formula, case, functional, remark, result
silicon dangling bond back-bonded to three oxygen atoms near the interface of SiO2 with Si0.5Ge0.5(001) coherently strained to Si, "3.6 Å into the amorphous SiO2 from interface 2, total charge 0, reaction: Si-H + NH3 → Si-NH2 + H2", HISS + transition-state theory with a kT/h prefactor, one path at one site in one model; an end point may not be fully relaxed; the reactants have a lower arrangement; not checked against measurements, log10 of the zero-point-corrected forward rate per second (at 125 °C) -4.7; log10 of the zero-point-corrected forward rate per second (at 400 °C) 2.7
DB_In (back bonds to 2 P + 1 O) near the Al2O3/InP interface on the In-terminated (001) face of InP, "0.4 Å into the InP from interface 2, the lower cation-terminated (001) face of InP against Al2O3, total charge 0, reaction: In-H + H2O → In-OH + H2", HSE06 + transition-state theory with a kT/h prefactor, one path at one site in one model; an end point may not be fully relaxed; not checked against measurements, log10 of the zero-point-corrected forward rate per second (at 125 °C) 3.2; log10 of the zero-point-corrected forward rate per second (at 400 °C) 7.4; log10 of the zero-point-corrected reverse rate per second (at 125 °C) -2.3; log10 of the zero-point-corrected reverse rate per second (at 400 °C) 4.1